First-principles data

Formula	Theory	Remark	−ΔE_ads at the most stable site, relative to the free atom [eV]	ΔE at the most stable site vs. bulk In [eV]	Most favourable site energy, adatom on the perfect sheet taken as zero [eV]
one In atom on free-standing monolayer 1H-MoSe2 with a vacancy of one Mo and all its six Se neighbours	r2SCAN+rVV10	this method missed its lab check; the empty opening is metastable	5.71	-3.07	-4.50